Computed values

| Formula | Case | Theory | Remark | Stable charge state across the band gap of bixbyite In₂O₃ [e] |
|---|---|---|---|---|
| extra hydrogen atom in an interstitial position near the boundary between Al₂O₃ (amorphous) and In₂O₃(001) (bixbyite) | 1.3 Å into bixbyite In₂O₃ from interface 2, bonded to 1 O in charge state +1 and to 1 In in charge state -1 | HSE | one site in one model; shallow levels aren't counted | 1 |